Simulation summary

[r²SCAN+D4] Cd2Mg2S3Se (Pmm2), at 3 GPa: frequency of the lowest Γ-point optical mode (negative values denote imaginary frequencies) = 42.12 cm⁻¹, average ε∞ = 4.704, zero-frequency electronic refractive index (directional average) = 2.169
[r²SCAN] ScZn5 (F-43m), on the lattice of ScCu5: mean nearest-neighbor separation = 2.544 Å, mean distance between the Zn site and its first-shell neighbors = 2.588 Å
[N12-SX] PtTe (R-3m, rhombohedral), -2.4% uniaxial strain along [1-100]: near-Fermi-level density of states (DOS, window half-width ≈ 0.2 eV) = 0.375 states/eV per atom, mean Fermi speed = 9.504 10⁵ m/s
[LDA] Ba3BeN2O (P4/mmm, tetragonal): frequency of the lowest Γ-point optical mode (negative values denote imaginary frequencies) = -31.30 cm⁻¹
[LDA] VN (P-62m, hexagonal), on the lattice of TiN: near-Fermi-level density of states (DOS, window half-width ≈ 0.2 eV) = 0.390 states/eV per atom
[PET-OMat-S (machine-learned potential)] HfTiMnRu (P4mm, tetragonal) (remark: without LO-TO splitting): ω_max(Γ) = 299 cm⁻¹
[HSE] LuTi2Al2Ga2 (Imm2, orthorhombic): near-Fermi-level density of states (DOS, window half-width ≈ 0.4 eV) = 0.576 states/eV per atom, Γ-point frequency of the computational cell's topmost phonon branch = 377.8 cm⁻¹, mixing energy relative to LuTi2Ga4 and LuTi2Al4 in the I4/mmm structure = -1.572 meV per atom
[r²SCAN] BaMgRh2N2 (P4/mmm, tetragonal): incompressibility = 98 GPa